BeSb2 (C2/c, No. 15) by r2SCAN+rVV10 -> calculated smallest valence-to-conduction band separation at the same k-point 0.39 eV
MoAgSi2 (C2/m) by r2SCAN -> density ρ 7.33 g/cm³, energy above the convex hull of competing phases 159 meV atom⁻¹, cohesive energy Ec 4.65 eV per atom, total DOS at the Fermi energy 0.29 per eV per atom
CoPN2 (Fdd2) by r2SCAN -> calculated smallest valence-to-conduction band separation at the same k-point 0.67 eV
ReSi18N30H11 (P1) by HSE06 -> calculated band gap 1.80 eV
MoMnGe (Pnma) by r2SCAN -> E_f -0.13 eV per atom
CuHf6O13 (P-1, No. 2) by r2SCAN -> E_f -3.46 eV per atom
LaMgAlTe4 (I-4) by r2SCAN+rVV10 -> bulk modulus B0 37 GPa
Pb2TiO3 (Cmcm) by r2SCAN+U+rVV10 -> calculated band gap 0.00 eV
MgSbTe (R3m) by r2SCAN+rVV10 -> E_f -0.65 eV per atom
RuO2 (Pbcn, No. 60) by r2SCAN -> E_f -1.14 eV per atom [experiment: RuO2 (P42/mnm): formation enthalpy -305 kJ/mol, or -1.054 eV/atom]
Ga5BiP4 (Pmm2, No. 25) by r2SCAN+rVV10 -> calculated band gap 0.00 eV
Heusler Pd2TiSn by r2SCAN -> E_f -0.61 eV per atom
Li2MgNiO4 (I4/mmm, No. 139) by r2SCAN -> volume per atom 8.2 Å^3/atom
Fe3NS2 (I-4m2, No. 119) by r2SCAN (remark: the magnetic order is undecided) -> largest atomic magnetic moment 3.14 μB, magnetisation μ0M 0.00 T, magnitude of the spin polarisation P at the Fermi energy 0.00 %
ScAl3C3 (Pnma, No. 62) by HSE06 -> calculated band gap 0.88 eV
tetradymite-type Bi2Te2Se (R-3m, No. 166) by G0W0 from HSE06 with spin-orbit coupling -> signed inversion gap at the G0W0 level (negative when bands are inverted) -0.11 eV, G0W0 class margin 0.11 eV, lasting inversion energy E_inv at the G_0W_0 level -0.11 eV
Bi2Ge2Se5 (P-3m1) by r2SCAN+rVV10 -> E_f -0.31 eV per atom
Sc2VTe5 (P-1, No. 2) by r2SCAN+rVV10 -> E_f -1.01 eV per atom
Y6CrGe (Pmc2_1, No. 26) by r2SCAN -> volume per atom 29.3 Å^3/atom
alpha-Fe2O3 by r2SCAN+U -> maximum altermagnetic spin splitting 0.42 eV, avg. altermagnetic splitting ΔE_avg 0.070 eV, energy gain of the most stable altermagnetic configuration over the lowest non-altermagnetic one 69.9 meV per magnetic atom
(0001)-oriented TlAgCd2Te3 surface (P6_3/mmc, No. 194) by r2SCAN+rVV10 -> surface energy σ 0.29 J m⁻²
Sc2Re (I4/mmm, No. 139) by r2SCAN -> volume per atom 20.4 Å^3/atom
Ba6Bi2O11 (P1, No. 1), spin polarization neglected by r2SCAN -> density ρ 6.66 g/cm³, cohesive energy Ec 4.83 eV per atom
Cu2MnTiO6 (P1, No. 1) by r2SCAN+U -> calculated band gap 0.67 eV